Calculated properties

Q: What does DFT-r2SCAN give for a Zn atom (bonded to 4 O; 3.07 Å from the defect) at an O vacancy holding one H (charge -1; as H on metal; the missing O was bonded to 2 In and 2 Zn; nearest metals Zn at 1.6 Å, Zn at 2.2 Å, In at 2.3 Å, In at 2.6 Å and Zn at 3.1 Å) in non-crystalline InGaZnO4 (remark: not checked against measurements; a learned potential made the glass; it may ionize in a larger cell; metals trap two of the electrons, and in HSE06 such forms are almost never as stable as charge +1; includes a lasting rearrangement of the glass; without the cell's charged background, about 0.2 eV higher per unit of positive charge; with the core hole its sign may differ)?
A: The initial-state ΔBE(Zn 1s) vs. the Zn mean in the defect-free film is 0.32 eV and the ΔEB(Zn 1s, initial state) with respect to the same site in the defect-free cell is 0.16 eV.